Computed values

Crystal  Space group  Method  Result
CsSb4Cl13  I-4  r2SCAN+rVV10  average Bader charge of Cs 0.90 e; average Bader charge of Sb 1.69 e; average Bader charge of Cl -0.59 e
Rh2Pt3Sn  Fddd  DFT (r2SCAN)  average Bader charge of Rh -0.05 e; average Bader charge of Pt -0.32 e; average Bader charge of Sn 1.05 e
Rb4CaU3O12  Im-3m  DFT (r2SCAN)  average Bader charge of Rb 0.85 e; average Bader charge of Ca 1.64 e; average Bader charge of U 2.98 e; average Bader charge of O -1.16 e
Fr2TlScF6  Fm-3m  DFT (r2SCAN)  average Bader charge of Fr 0.93 e; average Bader charge of Tl 0.87 e; average Bader charge of Sc 2.22 e; average Bader charge of F -0.83 e
CrFe7Al4  P-3m1  DFT (r2SCAN)  average Bader charge of Cr 0.35 e; average Bader charge of Fe -0.80 e; average Bader charge of Al 1.31 e
NOTT-400 (C16H8O10Sc2)  -  r2SCAN+rVV10  average Bader charge of Sc 2.20 e; average Bader charge of H 0.21 e; average Bader charge of C 0.42 e; average Bader charge of O -1.28 e
NaPrTe2  Fd-3m  r2SCAN+rVV10  average Bader charge of Na 0.86 e; average Bader charge of Pr 1.78 e; average Bader charge of Te -1.32 e
CaZnMn(AsO4)2(OH)·H2O  P1  r2SCAN+U  average Bader charge of Ca 1.68 e; average Bader charge of Zn 1.42 e; average Bader charge of Mn 1.90 e; average Bader charge of H 0.67 e; average Bader charge of As 2.83 e; average Bader charge of O -1.27 e